When the reaction SiH3CH3(g) → SiH3* + CH3* (dissociative adsorption) at the two atoms of one dimer (bare Si and bare Si) on otherwise H-terminated Si(001)-(2×1) (surface cell area 2.36 nm²) is calculated with rev-vdW-DF2//r2SCAN+rVV10 (remark: r2SCAN+rVV10 missed its lab check on barriers), the forward reaction barrier from the adsorbed state is 1.28 eV, the transition state energy with respect to the isolated reactants is 0.82 eV, the barrier for the reverse reaction is 3.00 eV and the maximum uphill energy along the reaction pathway, from any state to any later one is 1.28 eV.